Calculated properties

Task: estimate the PBE result for the (11-20) surface of Mg4SeTe3 (P3m1) (9.0 Å film).
Answer: electron affinity χ 3.35 eV

Task: estimate the PBEsol result for the (010) surface of ZrTiN2 (Pmmn) (4.5 Å film) (remark: doubtful: it includes the strain energy of another functional's geometry).
Answer: surface energy 1.59 J m-2

Q: What does LDA give for Cd2AsI (P3m1, trigonal)?
A: The E_f is -0.31 eV atom⁻¹.

Task: estimate the PBE result for Ta3Mo3Al2C4 (P3m1, trigonal).
Answer: average DOS within approximately ±0.4 eV of the Fermi level 0.486 states/eV per atom

Task: estimate the HSE06 result for a neutral indium vacancy (site 1 of 4) in In3P2As (Pmm2, orthorhombic) (24-site supercell) (remark: doubtful: the moment doesn't fit the electron count, so bands are partly filled on this k-mesh).
Answer: theoretical HOMO-LUMO gap 0.000 eV, net spin magnetization integrated over the cell 1.5 μB and largest on-site spin moment 0.268 μB

Q: What does PBEsol give for a neutral N vacancy (next to 4 Sc and 2 Y) in YSc4N5 (I4/m) (40-atom cell, from the pure elements)?
A: The defect formation enthalpy ΔHf is 3.22 eV.

Q: What does PBEsol give for InAlO3 (R32, rhombohedral)?
A: The isotropic shear modulus μ (Hill approximation) is 89.56 GPa, the aggregate Young's modulus Y (VRH) is 233.9 GPa, the elastic stiffness coefficient c11 is 354.0 GPa, the elastic stiffness coefficient c12 is 170.1 GPa, the elastic stiffness coefficient c13 is 121.0 GPa and the elastic stiffness coefficient c33 is 294.8 GPa.

Q: What does PBEsol+D3(BJ) give for a neutral zinc vacancy in Mg4ZnO5 (R-3m, rhombohedral) (40-site supercell)?
A: The net spin magnetization integrated over the cell is 2 μB and the largest on-site spin moment is 0.236 μB.